Calculated properties

With DFT-r2SCAN, we obtain for CaCuZn11 in C2/m, No. 12 an interband ε2 (0.5 eV) of 122, an interband ε2 (0.75 eV) of 70, an interband ε2 (1 eV) of 47, an interband ε2 (1.25 eV) of 30, an interband ε2 (1.5 eV) of 28 and an interband ε2 (2 eV) of 26.
With DFT-r2SCAN, we obtain for Zr3N2S in P63/mmc a shear modulus of 130 GPa, a Young's modulus of 323 GPa, a Poisson ratio of 0.25, a density of 6.68 g/cm³, a hydrostatic bulk modulus of 211 GPa and a universal anisotropy index of 0.21.
With DFT-r2SCAN, we obtain for Cm4TiO4Se4 in C2/m a mean Bader charge (Cm) of 1.98 e, a mean Bader charge (Ti) of 1.98 e, a mean Bader charge (O) of -1.31 e and a mean Bader charge (Se) of -1.16 e.
Calculations on CH2CoO3 in R-3, No. 148 with r2SCAN+U+rVV10 yield an elastic constant (C11) of 40.1 GPa, an elastic constant (C12) of 9.7 GPa, an elastic constant (C13) of 16.7 GPa, an elastic constant (C33) of 44.8 GPa, an elastic constant (C44) of 20.5 GPa and an elastic constant (C14) of 1.0 GPa.
With DFT-r2SCAN, we obtain for CaMg2CrN4 in Pmn21, No. 31 a distance to the next valence band of 0.00 eV.
With DFT-r2SCAN, we obtain for TaRu2 in Pnma, No. 62 a permittivity at 633 nm (ε1) of 14 and a permittivity at 633 nm (ε2) of 33.
With DFT-r2SCAN, we obtain for Ba2Ag2In in P4/mbm, No. 127 a states at the Fermi level per eV per atom of its element (Ba 5d) of 0.79, a states at the Fermi level per eV per atom of its element (Ag 4d) of 0.035, a states at the Fermi level per eV per atom of its element (In 5s) of 0.045 and a states at the Fermi level per eV per atom of its element (In 5p) of 1.39.
Calculations on Sc2V4Ge3C3 in C2/c, No. 15 with DFT-r2SCAN yield a resistivity times mean free path along worst axis of 42.9 ×10⁻¹⁶ Ω m².
Calculations on Ca2NiN2 in I4/mmm, No. 139 with DFT-r2SCAN yield an electron mass (in the ab plane) of 5.7 m_e and an electron mass (along c) of 2.2 m_e.
Calculations on Sc3TiNb3N8 in R-3m, No. 166 with DFT-r2SCAN yield a mean Bader basin volume (Sc) of 8.7 Å³, a mean Bader basin volume (Ti) of 7.1 Å³, a mean Bader basin volume (Nb) of 10.7 Å³ and a mean Bader basin volume (N) of 12.9 Å³.
Calculations on Cu2MnSbO4 in P-3m1, No. 164 with r2SCAN+U yield a plasma frequency of 1.40 eV, a rms Fermi velocity of 1.89 ×10⁵ m/s, a resistivity times mean free path of 55.4 ×10⁻¹⁶ Ω m², a lowest plasma frequency of 0.45 eV, a highest plasma frequency of 1.68 eV and a resistivity times mean free path along best axis of 39.9 ×10⁻¹⁶ Ω m².
With DFT-HSE06, we obtain for AgAuCl6 in C2/m a calculated least direct gap of 1.79 eV, a calculated band gap with spin-orbit coupling of 1.78 eV and a calculated least direct gap with spin-orbit coupling of 1.78 eV.
Calculations on SrMg3(P2O7)2 in P21/c, No. 14 with DFT-r2SCAN yield a mean Bader charge (Sr) of 1.72 e, a mean Bader charge (Mg) of 1.78 e, a mean Bader charge (P) of 3.88 e and a mean Bader charge (O) of -1.61 e.
With GW (G₀W₀@r2SCAN), we obtain for Cr2TiO5 in Cmcm, No. 63 a calculated least direct gap of 2.55 eV, a calculated band gap with spin-orbit coupling of 2.52 eV, a distance between the two spins' valence tops of 2.53 eV, a distance between the two spins' conduction bottoms of 0.03 eV, a quasiparticle weight at valence top of 0.71 and a quasiparticle weight at conduction bottom of 0.70.
With r2SCAN+U, we obtain for natalyite (NaVSi2O6) a mean Bader basin volume (Na) of 7.8 Å³, a mean Bader basin volume (V) of 8.0 Å³, a mean Bader basin volume (Si) of 2.8 Å³ and a mean Bader basin volume (O) of 14.3 Å³.
Calculations on EuGa2I6 in R3, No. 146 with r2SCAN+rVV10 yield a mean electron mass of 1.30 electron masses.
With DFT-r2SCAN, we obtain for BaNb7O9 in P4/mmm, No. 123 a permittivity at 633 nm (ε1) of 3.0 and a permittivity at 633 nm (ε2) of 15.
Calculations on DyAuGe in P63mc, No. 186 with DFT-r2SCAN yield a nearest neighbours (Au–Ge) of 2.62 Å and a nearest neighbours (Dy–Ge) of 2.97 Å.
Calculations on CuFeAsO6 in C2/c with r2SCAN+U yield a mean Bader basin volume (Cu) of 9.4 Å³, a mean Bader basin volume (Fe) of 6.2 Å³, a mean Bader basin volume (As) of 5.7 Å³ and a mean Bader basin volume (O) of 11.3 Å³.
Calculations on RbLiSiF6 in P312 with DFT-r2SCAN yield a mean Bader charge (Rb) of 0.94 e, a mean Bader charge (Li) of 0.92 e, a mean Bader charge (Si) of 3.41 e and a mean Bader charge (F) of -0.88 e.
With r2SCAN+rVV10, we obtain for SrMgSn2Cl8 in P2/m, No. 10 a distance to the next valence band of 0.23 eV.
Calculations on Na2CuMnBr6 in P1, No. 1 with r2SCAN+U+rVV10 yield an electron mass (at 14° from [1−10]) of 13 m_e and an electron mass (at 8° from [110]) of 44 m_e.
Calculations on Y8GeAs3Se4 in R-3m, No. 166 with DFT-r2SCAN yield an elastic constant (C11) of 148 GPa, an elastic constant (C12) of 39.7 GPa, an elastic constant (C13) of 52.5 GPa, an elastic constant (C33) of 127 GPa, an elastic constant (C44) of 66.2 GPa and an elastic constant (C14) of -19.2 GPa.
With DFT-r2SCAN, we obtain for YSc3Se4 in Cmmm, No. 65 a resistivity times mean free path along worst axis of 11.1 ×10⁻¹⁶ Ω m².